NaTiO(PO4) (P21/c), gap: G0W0 by the Bethe-Salpeter equation (on r2SCAN's bands) → BSE-calculated electron–hole binding energy of the lowest-lying spin-singlet exciton 1.629 eV, energy of the first bright exciton relative to the lowest singlet exciton 349 meV, splitting between the lowest singlet and the first non-dark singlet 0.000 meV, exciton singlet–triplet splitting 164.0 meV
rubidium tribromide (RbBr3) (No. 58), gap: G0W0 by the Bethe-Salpeter equation (on r2SCAN's bands) → BSE-calculated electron–hole binding energy of the lowest-lying spin-singlet exciton 2.343 eV, energy of the first bright exciton relative to the lowest singlet exciton 1697 meV, splitting between the lowest singlet and the first non-dark singlet 835 meV, exciton singlet–triplet splitting 559.4 meV
TiCoCsO4 (No. 11) by the Bethe-Salpeter equation (on r2SCAN's bands) → BSE-calculated electron–hole binding energy of the lowest-lying spin-singlet exciton 1.229 eV, energy of the first bright exciton relative to the lowest singlet exciton 800 meV, splitting between the lowest singlet and the first non-dark singlet 800 meV, total oscillator strength of the lowest bright exciton 0.17 per nm³, oscillator strength f of the lowest-energy bright exciton, maximized over light polarization 0.5 per nm³, exciton singlet–triplet splitting 613.9 meV
mercurous chloride (HgCl) (No. 139) by the Bethe-Salpeter equation (on r2SCAN's bands) → BSE-calculated electron–hole binding energy of the lowest-lying spin-singlet exciton 0.590 eV, energy of the first bright exciton relative to the lowest singlet exciton 0.000 meV, splitting between the lowest singlet and the first non-dark singlet 0.000 meV, total oscillator strength of the lowest bright exciton 13.19 per nm³, oscillator strength f of the lowest-energy bright exciton, maximized over light polarization 39.6 per nm³, exciton singlet–triplet splitting 516.1 meV
SnAl2O4 (No. 40) by the Bethe-Salpeter equation (on r2SCAN's bands) → BSE-calculated electron–hole binding energy of the lowest-lying spin-singlet exciton 0.691 eV, energy of the first bright exciton relative to the lowest singlet exciton 0.000 meV, splitting between the lowest singlet and the first non-dark singlet 0.000 meV, total oscillator strength of the lowest bright exciton 3.00 per nm³, oscillator strength f of the lowest-energy bright exciton, maximized over light polarization 9.0 per nm³, exciton singlet–triplet splitting 928.5 meV
S3O8 (P1), gap: G0W0 by the Bethe-Salpeter equation (on r2SCAN's bands) → BSE-calculated electron–hole binding energy of the lowest-lying spin-singlet exciton 2.747 eV, energy of the first bright exciton relative to the lowest singlet exciton 0.000 meV, splitting between the lowest singlet and the first non-dark singlet 0.000 meV, total oscillator strength of the lowest bright exciton 0.82 per nm³, oscillator strength f of the lowest-energy bright exciton, maximized over light polarization 2.4 per nm³, exciton singlet–triplet splitting 1233.4 meV
PbBaBr2F2 (No. 99) by the Bethe-Salpeter equation (on r2SCAN's bands) → BSE-calculated electron–hole binding energy of the lowest-lying spin-singlet exciton 0.387 eV, energy of the first bright exciton relative to the lowest singlet exciton 0.000 meV, total oscillator strength of the lowest bright exciton 0.73 per nm³, oscillator strength f of the lowest-energy bright exciton, maximized over light polarization 2.2 per nm³, exciton singlet–triplet splitting 126.0 meV
NO2AgF4 (No. 2) by the Bethe-Salpeter equation (on r2SCAN's bands) → BSE-calculated electron–hole binding energy of the lowest-lying spin-singlet exciton 3.369 eV, exciton singlet–triplet splitting 453.7 meV
rhombohedral sodium hexafluoroarsenate, gap: G0W0 by the Bethe-Salpeter equation (on r2SCAN's bands) → BSE-calculated electron–hole binding energy of the lowest-lying spin-singlet exciton 3.842 eV, energy of the first bright exciton relative to the lowest singlet exciton 1091 meV, total oscillator strength of the lowest bright exciton 2.23 per nm³, oscillator strength f of the lowest-energy bright exciton, maximized over light polarization 3.3 per nm³, exciton singlet–triplet splitting 451.8 meV
matlockite-type SrBrF (P4/nmm) by the Bethe-Salpeter equation (on r2SCAN's bands) → BSE-calculated electron–hole binding energy of the lowest-lying spin-singlet exciton 0.651 eV, energy of the first bright exciton relative to the lowest singlet exciton 351 meV, exciton singlet–triplet splitting 171.6 meV
KCs2SbCl6 (No. 225) by the Bethe-Salpeter equation (on r2SCAN's bands) → BSE-calculated electron–hole binding energy of the lowest-lying spin-singlet exciton 1.047 eV, energy of the first bright exciton relative to the lowest singlet exciton 0.000 meV, total oscillator strength of the lowest bright exciton 2.69 per nm³, exciton singlet–triplet splitting 1071.3 meV
Tl3RbBr4 (No. 221), gap: HSE06 by the Bethe-Salpeter equation (on r2SCAN's bands) → BSE-calculated electron–hole binding energy of the lowest-lying spin-singlet exciton 0.215 eV, energy of the first bright exciton relative to the lowest singlet exciton 0.000 meV
CoSc(BO3)2 (R-3) by the Bethe-Salpeter equation (on r2SCAN's bands) → BSE-calculated electron–hole binding energy of the lowest-lying spin-singlet exciton 2.217 eV, energy of the first bright exciton relative to the lowest singlet exciton 1877 meV, splitting between the lowest singlet and the first non-dark singlet 1797 meV, total oscillator strength of the lowest bright exciton 0.46 per nm³, oscillator strength f of the lowest-energy bright exciton, maximized over light polarization 0.7 per nm³, exciton singlet–triplet splitting 732.8 meV
ZrCu2Cl6 (No. 148) by the Bethe-Salpeter equation (on r2SCAN's bands) → BSE-calculated electron–hole binding energy of the lowest-lying spin-singlet exciton 0.828 eV, energy of the first bright exciton relative to the lowest singlet exciton 0.000 meV, total oscillator strength of the lowest bright exciton 0.98 per nm³, exciton singlet–triplet splitting 39.9 meV
Ba(NO2)Cl (Pmmn) by the Bethe-Salpeter equation (on r2SCAN's bands) → BSE-calculated electron–hole binding energy of the lowest-lying spin-singlet exciton 2.800 eV, energy of the first bright exciton relative to the lowest singlet exciton 2294 meV, total oscillator strength of the lowest bright exciton 0.38 per nm³, exciton singlet–triplet splitting 1104.2 meV
RbAgCrO4 (P3m1) by the Bethe-Salpeter equation (on r2SCAN's bands) → BSE-calculated electron–hole binding energy of the lowest-lying spin-singlet exciton 1.044 eV, energy of the first bright exciton relative to the lowest singlet exciton 204 meV, splitting between the lowest singlet and the first non-dark singlet 77 meV, total oscillator strength of the lowest bright exciton 0.24 per nm³, oscillator strength f of the lowest-energy bright exciton, maximized over light polarization 0.4 per nm³, exciton singlet–triplet splitting 294.0 meV
Na2TiTeO6 (Fm-3m) by the Bethe-Salpeter equation (on r2SCAN's bands) → BSE-calculated electron–hole binding energy of the lowest-lying spin-singlet exciton 0.263 eV, exciton singlet–triplet splitting 27.8 meV
Tl2RbF3 (No. 139) by the Bethe-Salpeter equation (on r2SCAN's bands) → BSE-calculated electron–hole binding energy of the lowest-lying spin-singlet exciton 0.517 eV
RbK3TiS4 (R3m) by the Bethe-Salpeter equation (on r2SCAN's bands) → BSE-calculated electron–hole binding energy of the lowest-lying spin-singlet exciton 2.342 eV, energy of the first bright exciton relative to the lowest singlet exciton 179 meV, total oscillator strength of the lowest bright exciton 0.14 per nm³, oscillator strength f of the lowest-energy bright exciton, maximized over light polarization 0.4 per nm³, exciton singlet–triplet splitting 237.6 meV
perovskite cesium calcium chloride by the Bethe-Salpeter equation (on r2SCAN's bands) → BSE-calculated electron–hole binding energy of the lowest-lying spin-singlet exciton 1.348 eV, energy of the first bright exciton relative to the lowest singlet exciton 92 meV, splitting between the lowest singlet and the first non-dark singlet 92 meV, total oscillator strength of the lowest bright exciton 9.62 per nm³, oscillator strength f of the lowest-energy bright exciton, maximized over light polarization 9.6 per nm³